Simulation summary

DFT (r2SCAN) gives Ni₂PdAs in Cmcm an electrons per atom (filled shells, Ni 3d) of 8.9, a band centre from the Fermi level (filled shells, Ni 3d) of -1.86 eV, an electrons per atom (filled shells, Pd 4d) of 9.2, a band centre from the Fermi level (filled shells, Pd 4d) of -3.16 eV, an electrons per atom (filled shells, As 4s) of 1.6 and a band centre from the Fermi level (filled shells, As 4s) of -12.88 eV.
DFT (r2SCAN) gives ordered In₀.₂₅Ga₀.₅Al₀.₂₅ in P4/mmm an electrons per atom (filled shells, Ga 4p) of 1.9, a band centre from the Fermi level (filled shells, Ga 4p) of -4.05 eV, an electrons per atom (filled shells, Al 3p) of 1.9 and a band centre from the Fermi level (filled shells, Al 3p) of -4.88 eV.
DFT (r2SCAN) predicts that SrDy2S4 in Pnma has an electrons per atom (filled shells, Dy 5d) of 1.8, an electrons per atom (filled shells, S 3p) of 4.9 and a band centre from the valence band top (filled shells, S 3p) of -1.82 eV.
r2SCAN+U predicts that CaCuTeO₅ in C2/c has an electrons per atom (filled shells, O 2p) of 5.1 and a band centre from the valence band top (filled shells, O 2p) of -2.58 eV.
DFT (r2SCAN) gives Ca3Ir2Al2 in Pbcm an electrons per atom (filled shells, Ir 5d) of 8.5, a band centre from the Fermi level (filled shells, Ir 5d) of -2.27 eV, an electrons per atom (filled shells, Al 3p) of 2.5 and a band centre from the Fermi level (filled shells, Al 3p) of -2.37 eV.
DFT (r2SCAN) gives CsKSiO₃ in P-1 an electrons per atom (filled shells, Cs 5p) of 5.9, a band centre from the valence band top (filled shells, Cs 5p) of -6.95 eV, an electrons per atom (filled shells, K 3p) of 6.0, a band centre from the valence band top (filled shells, K 3p) of -11.99 eV, an electrons per atom (filled shells, Si 3p) of 0.9 and a band centre from the valence band top (filled shells, Si 3p) of -3.51 eV.
r2SCAN+U gives Dy₂CuGe₄O₁₂ in P-1 an electrons per atom (filled shells, Dy 5d) of 1.1, a band centre from the valence band top (filled shells, Dy 5d) of -2.83 eV, an electrons per atom (filled shells, Cu 3d) of 9.2, a band centre from the valence band top (filled shells, Cu 3d) of -3.01 eV, an electrons per atom (filled shells, Ge 4s) of 0.5 and a band centre from the valence band top (filled shells, Ge 4s) of -7.40 eV.
r2SCAN+rVV10 gives SbOF in P2₁/c an electrons per atom (filled shells, Sb 5s) of 1.6, a band centre from the valence band top (filled shells, Sb 5s) of -5.94 eV, an electrons per atom (filled shells, Sb 5p) of 1.4, a band centre from the valence band top (filled shells, Sb 5p) of -3.84 eV, an electrons per atom (filled shells, O 2p) of 5.0 and a band centre from the valence band top (filled shells, O 2p) of -3.50 eV.
r2SCAN+rVV10 gives Y2SnSe4 in C2/m an electrons per atom (filled shells, Y 4d) of 1.8, an electrons per atom (filled shells, Sn 5s) of 1.9, a band centre from the valence band top (filled shells, Sn 5s) of -5.72 eV, an electrons per atom (filled shells, Sn 5p) of 1.6, an electrons per atom (filled shells, Se 4p) of 4.7 and a band centre from the valence band top (filled shells, Se 4p) of -2.66 eV.
DFT (r2SCAN) gives Cs₅AgO in C2/c an electrons per atom (filled shells, Cs 5p) of 6.0, a band centre from the Fermi level (filled shells, Cs 5p) of -10.63 eV, an electrons per atom (filled shells, Ag 4d) of 10, a band centre from the Fermi level (filled shells, Ag 4d) of -4.47 eV, an electrons per atom (filled shells, O 2p) of 5.4 and a band centre from the Fermi level (filled shells, O 2p) of -1.83 eV.
DFT (r2SCAN) gives Ho2Rh3Sn5 in Cmc21 an electrons per atom (filled shells, Ho 5d) of 2.2, a band centre from the Fermi level (filled shells, Ho 5d) of -2.56 eV, an electrons per atom (filled shells, Rh 4d) of 8.5, a band centre from the Fermi level (filled shells, Rh 4d) of -2.51 eV, an electrons per atom (filled shells, Sn 5s) of 1.3 and a band centre from the Fermi level (filled shells, Sn 5s) of -7.74 eV.
r2SCAN+rVV10 predicts that C₃H₆N₁₄O₂ in P-1 has an electrons per atom (filled shells, N 2p) of 3.1 and a band centre from the valence band top (filled shells, N 2p) of -4.83 eV.
DFT (r2SCAN) gives CaCd2In in Cmcm an electrons per atom (filled shells, Cd 4d) of 10, a band centre from the Fermi level (filled shells, Cd 4d) of -9.09 eV, an electrons per atom (filled shells, In 5s) of 1.6, a band centre from the Fermi level (filled shells, In 5s) of -5.44 eV, an electrons per atom (filled shells, In 5p) of 3.6 and a band centre from the Fermi level (filled shells, In 5p) of -2.00 eV.
DFT (r2SCAN) predicts that Y2ZrInO in P4/mmm has an electrons per atom (filled shells, Y 4d) of 2.1, a band centre from the Fermi level (filled shells, Y 4d) of -2.21 eV, an electrons per atom (filled shells, Zr 4d) of 2.8, a band centre from the Fermi level (filled shells, Zr 4d) of -1.96 eV, an electrons per atom (filled shells, In 5s) of 1.1 and a band centre from the Fermi level (filled shells, In 5s) of -6.22 eV.
DFT (r2SCAN) gives Li₃Pa₂USe₆ in C2/m an electrons per atom (filled shells, Pa 6d) of 2.6, an electrons per atom (filled shells, Pa 5f) of 1.8, a band centre from the Fermi level (filled shells, Pa 5f) of -1.03 eV, an electrons per atom (filled shells, U 6d) of 2.2, an electrons per atom (filled shells, U 5f) of 3.1 and a band centre from the Fermi level (filled shells, U 5f) of -0.87 eV.
r2SCAN+rVV10 predicts that KNiUTe₃ in Cmcm has an electrons per atom (filled shells, K 3p) of 6.0, a band centre from the Fermi level (filled shells, K 3p) of -14.40 eV, an electrons per atom (filled shells, Ni 3d) of 8.8, a band centre from the Fermi level (filled shells, Ni 3d) of -1.61 eV, an electrons per atom (filled shells, U 6d) of 2.6 and an electrons per atom (filled shells, U 5f) of 3.0.
DFT (r2SCAN) predicts that Y₂Ir₃Ge in P6₃/mmc has an electrons per atom (filled shells, Y 4d) of 2.1, a band centre from the Fermi level (filled shells, Y 4d) of -2.74 eV, an electrons per atom (filled shells, Ir 5d) of 8.0, a band centre from the Fermi level (filled shells, Ir 5d) of -2.81 eV, an electrons per atom (filled shells, Ge 4s) of 1.3 and a band centre from the Fermi level (filled shells, Ge 4s) of -9.73 eV.
DFT (r2SCAN) gives LaRhAg in Pmma an electrons per atom (filled shells, Ag 4d) of 9.8 and a band centre from the Fermi level (filled shells, Ag 4d) of -4.70 eV.
DFT (r2SCAN) predicts that Ca₃Ir₃Zn in Cmcm has an electrons per atom (filled shells, Ir 5d) of 8.4, a band centre from the Fermi level (filled shells, Ir 5d) of -2.63 eV, an electrons per atom (filled shells, Zn 3d) of 10 and a band centre from the Fermi level (filled shells, Zn 3d) of -7.29 eV.
r2SCAN+rVV10 gives In2(N2H6)F8·2H2O in P-1 an electrons per atom (filled shells, N 2p) of 3.7, a band centre from the valence band top (filled shells, N 2p) of -6.04 eV, an electrons per atom (filled shells, H 1s) of 0.4, a band centre from the valence band top (filled shells, H 1s) of -5.78 eV, an electrons per atom (filled shells, In 5s) of 0.4 and a band centre from the valence band top (filled shells, In 5s) of -4.15 eV.
r2SCAN+rVV10 predicts that Sr3BiSe4 in I4/mmm has an electrons per atom (filled shells, Bi 6s) of 2.0, a band centre from the Fermi level (filled shells, Bi 6s) of -11.53 eV, an electrons per atom (filled shells, Bi 6p) of 2.7, an electrons per atom (filled shells, Se 4p) of 5.2 and a band centre from the Fermi level (filled shells, Se 4p) of -3.70 eV.
DFT (r2SCAN) predicts that ZrCuAgIn in F-43m has an electrons per atom (filled shells, Zr 4d) of 3.3, a band centre from the Fermi level (filled shells, Zr 4d) of -2.56 eV, an electrons per atom (filled shells, Cu 3d) of 9.7, a band centre from the Fermi level (filled shells, Cu 3d) of -3.54 eV, an electrons per atom (filled shells, Ag 4d) of 9.7 and a band centre from the Fermi level (filled shells, Ag 4d) of -6.05 eV.
r2SCAN+rVV10 predicts that K₂HgPt(CN)₆·2H₂O in P2₁/c has an electrons per atom (filled shells, H 1s) of 0.4 and a band centre from the valence band top (filled shells, H 1s) of -6.21 eV.
DFT (r2SCAN) predicts that BaCuInP2 in C2/m has an electrons per atom (filled shells, Ba 5p) of 6.0, a band centre from the valence band top (filled shells, Ba 5p) of -14.08 eV, an electrons per atom (filled shells, Cu 3d) of 9.8, a band centre from the valence band top (filled shells, Cu 3d) of -2.94 eV, an electrons per atom (filled shells, In 5s) of 1.0 and a band centre from the valence band top (filled shells, In 5s) of -7.04 eV.
DFT (r2SCAN) predicts that Ti₂FeRh in Fm-3m has an electrons per atom (filled shells, Ti 3d) of 2.8, a band centre from the Fermi level (filled shells, Ti 3d) of -2.45 eV, an electrons per atom (filled shells, Fe 3d) of 6.9, a band centre from the Fermi level (filled shells, Fe 3d) of -2.05 eV, an electrons per atom (filled shells, Rh 4d) of 8.2 and a band centre from the Fermi level (filled shells, Rh 4d) of -3.80 eV.
DFT (r2SCAN) gives Ti₂FePdSb₂ in I-42d an electrons per atom (filled shells, Ti 3d) of 2.9, a band centre from the valence band top (filled shells, Ti 3d) of -1.93 eV, an electrons per atom (filled shells, Fe 3d) of 7.1, a band centre from the valence band top (filled shells, Fe 3d) of -1.74 eV, an electrons per atom (filled shells, Pd 4d) of 9.2 and a band centre from the valence band top (filled shells, Pd 4d) of -4.51 eV.
r2SCAN+rVV10 gives Sb₂CNS₃F₁₁ in P-1 an electrons per atom (filled shells, Sb 5s) of 0.6, a band centre from the valence band top (filled shells, Sb 5s) of -10.28 eV, an electrons per atom (filled shells, Sb 5p) of 0.8, a band centre from the valence band top (filled shells, Sb 5p) of -6.95 eV, an electrons per atom (filled shells, C 2p) of 2.1 and a band centre from the valence band top (filled shells, C 2p) of -6.65 eV.
DFT (r2SCAN) gives LaYbSn in I4/mmm an electrons per atom (filled shells, La 5d) of 2.0, a band centre from the Fermi level (filled shells, La 5d) of -1.51 eV, an electrons per atom (filled shells, La 4f) of 0.1, a band centre from the Fermi level (filled shells, La 4f) of -1.14 eV, an electrons per atom (filled shells, Yb 5d) of 1.6 and a band centre from the Fermi level (filled shells, Yb 5d) of -2.18 eV.
DFT (r2SCAN) gives K₂UZrO₆ in Fm-3m an electrons per atom (filled shells, K 3p) of 6.0, a band centre from the valence band top (filled shells, K 3p) of -11.42 eV, an electrons per atom (filled shells, U 6d) of 1.8, a band centre from the valence band top (filled shells, U 6d) of -2.85 eV, an electrons per atom (filled shells, U 5f) of 2.4 and a band centre from the valence band top (filled shells, U 5f) of -1.75 eV.
DFT (r2SCAN) gives In₉Ga₂Bi in P4/mmm an electrons per atom (filled shells, In 5s) of 1.3, a band centre from the Fermi level (filled shells, In 5s) of -4.45 eV, an electrons per atom (filled shells, In 5p) of 1.7, a band centre from the Fermi level (filled shells, In 5p) of -3.76 eV, an electrons per atom (filled shells, Ga 4s) of 1.4 and a band centre from the Fermi level (filled shells, Ga 4s) of -4.90 eV.
DFT (r2SCAN) gives Ti₄CuGaN₂ in P-6m2 an electrons per atom (filled shells, Ga 4p) of 2.3, a band centre from the Fermi level (filled shells, Ga 4p) of -2.94 eV, an electrons per atom (filled shells, N 2p) of 4.1 and a band centre from the Fermi level (filled shells, N 2p) of -5.55 eV.
DFT (r2SCAN) gives LiBaIrF₆ in P312 an electrons per atom (filled shells, Ba 5p) of 5.9, a band centre from the valence band top (filled shells, Ba 5p) of -11.83 eV, an electrons per atom (filled shells, Ir 5d) of 7.0, a band centre from the valence band top (filled shells, Ir 5d) of -1.75 eV, an electrons per atom (filled shells, F 2p) of 5.7 and a band centre from the valence band top (filled shells, F 2p) of -5.01 eV.